First-principles data

| crystal | space group | functional | remark | result |
|---|---|---|---|---|
| MgVI4 | R-3m | PET-OMat-S+D3(BJ) (machine-learned potential) | without LO-TO splitting | highest-frequency Γ mode without LO–TO splitting 288 1/cm |
| IrAl6Si2 | P-62m, No. 189 | MS-B86bl | - | atomic volume 16.1 Å³/atom |
| CaVO2H | P4/mmm, No. 123 | r²SCAN+rVV10 | not the ground state; doubtful | DOS near E_F (about ±0.2 eV) 0.393 states/eV per atom |
| CdHg4Se2Te3 | R3m, No. 160 | GAM | - | enthalpy of formation -0.12 eV atom⁻¹ |